Calculated properties

According to PET-MAD-S 1.6 (machine-learned potential), In7P2As3Sb2 (R3m) has a frequency of the lowest Γ-point optical mode (negative values denote imaginary frequencies) of 23.99 cm^-1.
At the AFQMC level, cubic AlSrNaH₆ (F4̄3m) shows a cohesion energy of 2.656 eV per atom.
According to PBEsol, rhombohedral AlGa₄P₃Sb₂ (R3m) has an atomic volume of 23.4 Å³ per atom.
At the HSE06 level, CoMn7 (Fm-3m) (remark: doubtful; without LO-TO splitting) shows a highest optical phonon frequency at Γ of 258 cm^-1.